{"compound": "the gas-phase ligand exchange TiF4 + SnCl4 → TiClF3 + SnCl3F", "method": "transition-state theory with Eckart tunneling on PW6B95-D3(BJ)//ωB97X-D3(BJ)", "remark": "not checked against measurements", "log10 k at 100 °C (high-pressure limit, k in cm³ molecule⁻¹ s⁻¹)": -18.5, "log10 k at 200 °C (high-pressure limit, k in cm³ molecule⁻¹ s⁻¹)": -17.5, "log10 k at 300 °C (high-pressure limit, k in cm³ molecule⁻¹ s⁻¹)": -16.9, "log10 k at 400 °C (high-pressure limit, k in cm³ molecule⁻¹ s⁻¹)": -16.5}
{"compound": "wurtzite GaN with 25% Be and 25% Hf on the cation sublattice", "system": "fully relaxed, one Ga24Be12Hf12N48 SQS, uniform switching through the layered hexagonal (P6_3/mmc) structure", "method": "r2SCAN+rVV10", "volume per cation at the transition state [Å^3]": 22.27, "c/a (TS)": 1.411, "theoretical Eg (at the transition state) [eV]": 1.4}
{"compound": "gas-phase ion-pair formation e⁻ + PH2(NMe2) → PH2⁻ + NMe2⁺ (rearranged) + e⁻", "method": "PBE0-D3(BJ)//ωB97X-D3(BJ)", "remark": "not checked against measurements", "thermochemical onset at 0 K [eV]": 7.41}
{"compound": "short-circuited Mo(110)/Hf0.5Zr0.5O2(001)/Mo(110) capacitor with a polar Pca2_1 film", "system": "8 cation planes thick, ordered alloy, bcc Mo strained to fit the film, abrupt single-domain model, polarization counted from cubic fluorite, polarized from bottom to top, with one added H atom in the bottom electrode, one per 79 Å², neutral cell", "method": "PBEsol on r2SCAN+rVV10 geometries", "remark": "not checked against measurements", "hydrogen insertion energy referenced to H2 at 0 K, uncorrected [eV]": -0.13}
{"compound": "WC (tungsten carbide)", "space_group": "P-6m2, no. 187", "system": "zinc incorporated on the tungsten sublattice", "method": "RPBE on r2SCAN geometries", "remark": "not checked against measurements", "dissolution energy of Zn with elemental bulk Zn and W as reference states [eV]": 4.67}
{"compound": "ZnF2(110) with a single ZnF2 unit added", "system": "reaction Zn* + F* + Si(CH3)3(OCH3)(g) → Zn(OCH3)* + SiF(CH3)3(g) at the added Zn atom (originally bonded to 5 F), periodic surface cell, 1.65 nm² in area", "method": "r2SCAN+rVV10", "remark": "not checked against measurements", "reaction energy of the ligand's uptake [eV]": -0.46}
{"compound": "cassiterite (SnO2)", "system": "arsenic incorporated on the oxygen sublattice", "method": "HSE06", "remark": "an unsure finite-size correction; the host's gap may be too narrow; not checked against measurements", "(5+/3+) CTL above the VBM [eV]": 1.93}
{"compound": "OH-terminated amorphous InGaZnO4 (6.9 OH nm⁻²)", "system": "band of the O-H stretch of hydrogen-bonded OH bonded to two Zn (one mode per cell) at the reacting site before the step O-H* + O-AlCl2* → (O)2AlCl* + HCl (earlier: AlCl3 monomer binds at O-H and loses Cl as HCl), computational cell 1.2 nm² in area", "method": "rev-vdW-DF2", "remark": "such values missed their lab check in r2SCAN+rVV10; one small patch, and a learned potential made the glass; other bonds also changed, which the equation doesn't show", "harmonic normal-mode frequency [cm⁻¹]": 3457}
{"compound": "O vacancy near the interface of SiO2 deposited on the polar faces of Al0.25Ga0.75N", "system": "3.0 Å into the amorphous SiO2 from interface 1, the metal face, (0001), of Al0.25Ga0.75N against SiO2, total charge 0, reaction: Si-Si + H2O → Si-OH + H-Si", "method": "HSE06", "remark": "one path at one site in one model; may include a change elsewhere in the stack; more than one step, with one saddle converged; not checked against measurements", "ETS relative to neutral site + H2O(g) [eV]": 2.23}
{"compound": "amorphous InZnO_x (In/Zn = 1/1)", "system": "O atom (neighbours Zn at 1.85 Å (which has 3 O), Zn at 2.01 Å (4 O), Zn at 2.07 Å (4 O), In at 2.09 Å (5 O); 3.67 Å from the defect) at an O vacancy (charge +2; the missing O was bonded to 1 In and 2 Zn; nearest metals Zn at 2.0 Å, In at 2.1 Å, Zn at 2.4 Å, Zn at 3.4 Å and Zn at 3.4 Å)", "method": "LAK on r2SCAN geometries", "remark": "such values missed their lab check; a learned potential made the glass; includes a lasting rearrangement of the glass; the sign means little, as η is near 1", "¹⁷O C_Q [MHz]": -2.72, "asymmetry parameter of the nuclear quadrupole interaction": 0.97}
{"compound": "amorphous GaZnO_x (Ga/Zn = 2/1)", "system": "Ga atom (neighbours O at 1.83, 1.83, 1.83 and 1.89 Å; nearest metal Zn at 2.73 Å; 3.57 Å from the defect) at interstitial H (charge +1; as a hydroxyl; nearest metals Ga at 2.2 Å, Ga at 2.4 Å, Ga at 2.6 Å, Ga at 3.1 Å and Zn at 3.3 Å)", "method": "r²SCAN", "remark": "such values missed their lab check; a learned potential made the glass", "C_Q (e²qQ/h) of ⁷¹Ga [MHz]": 21.4, "asymmetry parameter of the nuclear quadrupole interaction": 0.56}
{"compound": "RuAl (CsCl-type) Σ9[1-10](221) STGB with Mn on Ru sites", "system": "3.75 solute atoms/nm²", "method": "LDA + Landauer transport", "remark": "the same calculation in r2SCAN missed its lab check on pure metals' clean boundaries; what a magnetic solute adds depends strongly on the functional; may not be converged", "segregation-induced change in GB specific resistance [fΩ m²]": 0.383, "RA [fΩ m²]": 1.20, "mean reflection coefficient for electrons [%]": 62.3, "G/A (Landauer) [×10¹⁵ S/m²]": 0.5196}